At the transition-state theory on rev-vdW-DF2//r²SCAN+rVV10 level, bis(ethylcyclopentadienyl)ruthenium adsorbed on a full inhibitor layer of aniline (bound by aniline → aniline*; 3.3 per nm²), less one molecule per cell, on non-crystalline HfO$_{2}$ with an areal fluorine density of 6.7 atoms nm⁻² (1.19 nm² slab cell, gas phase at 10 Pa) (remark: not checked against measurements; one patch of a glass that a learned potential made; the slab has a lower form; with estimated vibrations) shows a log10 of the equilibrium fractional coverage by the intact molecule, ignoring reactions (250 °C) of -5.8.